Calculated properties

PBE0-D3(BJ)//ωB97X-D3(BJ) gives the gas-phase dissociative electron attachment e⁻ + C5F12 → n-C3F7 + C2F5⁻ (parent molecule: perfluoropentane) (remark: not checked against measurements) a thermochemical threshold energy at 0 K of 1.72 eV. r2SCAN on r2SCAN+rVV10 geometries predicts that an O atom (bonded to Mo) of intact adsorbed MoO2Cl2 on fluorinated monoclinic HfO₂(-111) surface (18.3 F/nm²) (surface concentration Γ = 0.76 nm⁻²) (remark: the surface is metastable, as it has a lower form; a bond of the surface opens) has a Bader charge of O (ground state) of -0.67 e, a Bader charge of O (with the core hole, counting its charge) of -0.45 e and an adsorbate's gain of Bader electrons with the core hole (which overstates the charge transfer) of 0.14. ωB97M-V//ωB97X-D3(BJ) gives gaseous Ru(Me-amd)(CO)2 (name: dicarbonyl(N,N'-dimethylacetamidinato)ruthenium) (remark: not checked against measurements; a ground state's spin is unsure) an adiabatic ionization energy of 7.03 eV. r2SCAN-D4/SMD//B3LYP-D4 with no outer waters predicts that the aqueous conversion of [PbF(H2O)3]⁺ (distorted seesaw, singlet) to [PbF(H2O)4]⁺ (square pyramidal, singlet) (balanced with H2O(l)) (remark: not checked against measurements) has a standard Gibbs energy change at 25 °C of 7.6 kJ/mol. r2SCAN on r2SCAN+rVV10 geometries predicts that an O atom (in C2H5O; bonded to C, and to Ir of the surface) of reacted Si(OEt)4 (split into C6H15O3Si (on Ir and O) and C2H5O (on Ir)) on Ir(111), with a quarter layer of O in fcc hollows (2×2) (coverage 0.98 per nm²) (remark: other products may be lower) has a Bader charge of O (ground state) of -0.98 e, a Bader charge of O (with the core hole, counting its charge) of -0.68 e and an adsorbate's gain of Bader electrons with the core hole (which overstates the charge transfer) of 0.64. r2SCAN+rVV10 with HSE06 band edges predicts that a C_Cd center in wurtzite cadmium sulfide has a zero phonon line (electron capture at charge +2) of 1.29 eV, a relaxation energy (electron capture at charge +2) of 0.45 eV, a mean phonon energy (electron capture at charge +2) of 28 meV, a lower bound on the Huang Rhys factor (electron capture at charge +2) of 15.8, a classical barrier to nonradiative capture (electron capture at charge +2) of 0.40 eV and an emission width at 300 K (electron capture at charge +2) of 0.37 eV. PBEsol (partly with r2SCAN force constants) + T-matrix and Boltzmann transport gives a Co_B center in zinc blende boron phosphide (space group F-43m) (+1 charge state with 1 unpaired e⁻, excluding scattering by free carriers) (remark: the same calculation in r2SCAN missed its lab check on dopants that give free carriers; leaves out scattering by the defect's spin or reorientation; rough, as its spin state depends on the k-points) a threshold defect concentration (lowering the lattice thermal conductivity at 300 K by 10%) of 6.3e+17 cm⁻³ and a threshold defect concentration (lowering the lattice thermal conductivity at 300 K by 50%) of 1.2e+19 cm⁻³. r2SCAN+rVV10 gives Cl-doped Ir(111)/bilayer graphene coincidence interface (one solute atom per 0.83 nm², matched at 13:16 surface cells, rotated by 13.9°, graphene strained by -0.5% and -0.5%) (remark: the same calculation in r2SCAN missed its lab check; an idealized interface, with no sites tried inside the graphene) a Rice-Wang change in the work of separation per solute atom (negative if embrittling) (solute on the Ir fracture surface) of -1.85 eV and a change in the work of separation per area (solute on the Ir fracture surface) of -0.36 J/m². scalar-relativistic ωB97M-V predicts that an isolated pair of neutral C and V atoms (lowest electronic state found, relative to the separate atoms) (remark: not checked against measurements) has an interaction energy (0.8 Å apart) of 55.89 eV, an interaction energy (0.9 Å apart) of 29.84 eV, an interaction energy (1 Å apart) of 14.72 eV, an interaction energy (1.1 Å apart) of 6.167 eV, an interaction energy (1.2 Å apart) of 1.251 eV and an interaction energy (1.3 Å apart) of -1.516 eV. ωB97X-D3(BJ) predicts that gaseous PdF2⁻ (doublet, anion of: palladium difluoride) has a harmonic wavenumber (mode 1 of 4 in ascending order) of 156 cm-1, a harmonic wavenumber (mode 2 of 4 in ascending order) of 157 cm-1, a harmonic wavenumber (mode 3 of 4 in ascending order) of 420 cm-1 and a harmonic wavenumber (mode 4 of 4 in ascending order) of 463 cm-1. ωB97M-V/SMD//B3LYP-D4 predicts that the aqueous cleavage of the Si-Cl bond of SiCl3-Cl by HF (3 further explicit waters, etchant at 1 mol/L, associative path) (remark: this method missed its lab check) has a Gibbs energy of the reactant complex relative to the separated reactants (25 °C) of 34.7 kJ/mol, a Gibbs energy of the first transition state relative to the separated reactants (Si-F forms and 2 H transfers, 25 °C) of 58.1 kJ/mol, a Gibbs energy of the intermediate relative to the separated reactants (adduct, 25 °C) of -0.1 kJ/mol, a Gibbs energy of the second transition state relative to the separated reactants (Si-Cl breaks, 25 °C) of 11.7 kJ/mol and a Gibbs energy of the product complex relative to the separated reactants (25 °C) of -7.4 kJ/mol. HSE06-D3(BJ)//r2SCAN+rVV10 gives an inhibitor layer of benzoic acid (bound by PhCOOH + OH* → C7H5O2* + H2O) on a-Al₂O₃ with a surface OH coverage of 7.2 per nm² (1.11 nm² supercell) (remark: r2SCAN+rVV10 missed its lab check on layers' densities and losses; one patch of a glass that a learned potential made; the slab has a lower form) a reaction energy per added molecule (from 0 to 0.9 per nm²) of -0.88 eV, a reaction energy per added molecule (from 0.9 to 1.8 per nm²) of -1.14 eV, a reaction energy per added molecule (from 1.8 to 2.7 per nm²) of -0.58 eV, a reaction energy per added molecule (from 2.7 to 3.6 per nm²) of -0.42 eV, a reaction energy per added molecule (from 3.6 to 4.5 per nm²) of -0.63 eV and a reaction energy per added molecule (from 4.5 to 5.4 per nm²) of 1.03 eV. LC-ωPBE-D3(BJ)/SMD//B3LYP-D4 with no outer waters gives the aqueous conversion of [Ga(C2H7O7P2)(H2O)4]²⁺ (octahedral, singlet, ligand bound by 2 phosphoryl O, protonated at alcohol O and phosphoryl O ×3) to [Ga(C2H7O7P2)(H2O)5]²⁺ (octahedral, singlet, ligand bound by 1 phosphoryl O, protonated at alcohol O and phosphoryl O ×3) (balanced by liquid water; ligand, in any protonation state: 1-hydroxyethane-1,1-diphosphonate) (remark: not checked against measurements) a standard Gibbs energy change at 25 °C of 12.2 kJ/mol. LAK on r2SCAN geometries predicts that an O atom (bonded to 3 In; 2.22 Å from the defect) at interstitial H (charge +1; as a hydroxyl; nearest metals In at 2.6 Å, In at 2.8 Å, In at 2.9 Å, In at 3.2 Å and In at 3.3 Å) in amorphous In2O3 (remark: such values missed their lab check; a learned potential made the glass) has a quadrupole coupling C_Q of ¹⁷O of 3.61 MHz. RPBE//r2SCAN+rVV10 predicts that the reaction NH3(g) + CH3* → NH2* + CH4(g) (exchange with a surface group; the molecule's H atom bonds to the surface group's C atom, and the rest of the molecule stays on the surface) at a surface Ga atom on otherwise H-terminated GaN(0001) with one In atom substituted at the nearest equivalent top-layer site not bonded to the reaction site (three-quarters of the surface atoms H-terminated, an adjacent Ga among them, A = 1.05 nm² per cell) (remark: not checked against measurements) has an adsorption energy before reaction (negative if bound) of -1.11 eV, a reaction energy (from the separated reactants to the separated products) of -0.66 eV and a reaction energy (from the separated reactants to the adsorbed products, before desorption) of -0.04 eV. PBE0-D3(BJ) predicts that gaseous PCl2(NCO) has a dipole moment of 0.62 D, a HOMO energy of -8.07 eV, a theoretical HOMO-LUMO gap of 6.65 eV, a zero-point energy of 45.7 kJ/mol, a standard entropy at 298 K of 362 J/(mol K) and a harmonic wavenumber of the strongest infrared band of 2385 cm-1. CCSD(T)//ωB97X-D3(BJ) predicts that the process TaF₃(NH₂)(g) + e⁻ → TaF₂(NH₂)(g) + F⁺(g) + 2e⁻ (remark: not checked against measurements) has a thermochemical threshold energy at 0 K of 23.00 eV. r2SCAN ΔSCF on r2SCAN+rVV10 geometries gives a Cl atom (in Cl3W; bonded to W; one of 2 alike) of reacted WCl5 (split into Cl3W (on Al and Ru) and 2 × Cl (on Al and Ru)) on clean RuAl(110) (surface concentration Γ = 1.00 nm⁻²) (remark: its lab check passed, but had no case like this; other products may be lower) a core-level Cl 2p3/2 binding energy (from the Fermi level, calibrated to one measured line) of 198.74 eV. scalar-relativistic Hartree-Fock predicts that an isolated pair of neutral Ar and I atoms (lowest electronic state found, relative to the separate atoms) (remark: not checked against measurements) has an interaction energy (1.2 Å apart) of 90.20 eV, an interaction energy (1.3 Å apart) of 62.64 eV, an interaction energy (1.4 Å apart) of 43.77 eV, an interaction energy (1.5 Å apart) of 31.04 eV, an interaction energy (1.6 Å apart) of 22.48 eV and an interaction energy (1.8 Å apart) of 12.28 eV. B3LYP-D4/C-PCM with no outer waters gives aqueous [Ti(C6H5O3)(OH)3(H2O)] (distorted octahedral, singlet, ligand bound by 1 carbonyl O and 1 phenolic O; ligand, in any protonation state: maltolate) a bond length from Ti to the ligand's phenolic O of 1.988 Å, a bond length from Ti to the ligand's carbonyl O of 2.150 Å, a shortest bond length from Ti to hydroxide of 1.851 Å, a longest bond length from Ti to hydroxide of 1.858 Å and a bond length from Ti to water of 2.297 Å. transition-state theory on RPBE//r2SCAN+rVV10 predicts that the reaction O-Hf(MeCp)2(OMe)* + H2S → O-Hf(MeCp)2(SH)* + MeOH (co-reactant's ligand exchange; following O-H* + Hf(MeCp)2Me(OMe) → O-Hf(MeCp)2(OMe)* + CH4; the grafted Hf is bonded to one O of the surface) on α-cristobalite SiO2(101) with 4.9 single silanols per nm² (1.63 nm² cell) (remark: r2SCAN+rVV10 missed its lab check on barriers; a higher saddle may lie on the way) has a log10 of the rate of crossing the barrier in s⁻¹ (from the gas at 1 Torr, per free site, 100 °C) of -14.0, a log10 of the rate of crossing the barrier in s⁻¹ (from the gas at 1 Torr, per free site, 200 °C) of -10.5, a log10 of the rate of crossing the barrier in s⁻¹ (from the gas at 1 Torr, per free site, 300 °C) of -8.3 and a log10 of the rate of crossing the barrier in s⁻¹ (from the gas at 1 Torr, per free site, 400 °C) of -6.7. one-shot HSE06 on r2SCAN+rVV10 orbitals and geometries gives a substrate-free ZrO₂ film with a thickness of 8 cation layers, cut parallel to the (011) plane of the polar Pca21 crystal (polar axis c, in-plane lattice relaxed, with areas as cut, with 1 × (OH⁻ added on the positive face and H⁺ added on the negative face) per 38 Å² cell) (remark: not checked against measurements; sensitive to the arrangement of H; the k-mesh can miss a band edge) an ionisation energy (polarization's positive face) of 7.80 eV, an ionisation energy (polarization's negative face) of 6.95 eV, an electron affinity (polarization's positive face) of 2.47 eV, an electron affinity (polarization's negative face) of 1.62 eV and a theoretical band gap (counting any surface states) of 5.34 eV. r2SCAN predicts that a Zn atom (bonded to 5 O; 3.94 Å from the defect) at an O vacancy holding one H (charge +1; as H on metal; the missing O was bonded to 1 In and 3 Zn; nearest metals Zn at 1.9 Å, In at 2.1 Å, Zn at 2.3 Å, Zn at 2.8 Å and Zn at 3.2 Å) in amorphous In-Zn oxide (In:Zn = 1:3) (remark: not checked against measurements; a learned potential made the glass; without the cell's charged background, about 0.2 eV higher per unit of positive charge; with the core hole its sign may differ) has an initial-state Zn 1s binding-energy shift (relative to its element's mean in the defect-free film) of -0.16 eV and an initial-state Zn 1s binding-energy shift (relative to the same atom without the defect) of 0.10 eV. rev-vdW-DF2 gives the Al/Ir-terminated IrAl(110) surface with adsorbed Al(N(CH₃)₂)3Cl a shortest bond from adsorbate Al to surface Al of 3.08 Å, a shortest bond from adsorbate N to surface Al of 2.06 Å, a shortest bond from adsorbate N to surface Ir of 2.32 Å, a longest Al-N bond length within the adsorbate of 1.94 Å, a C-N bond length within the adsorbate of 1.49 Å and a Al-Cl bond length within the adsorbate of 2.17 Å.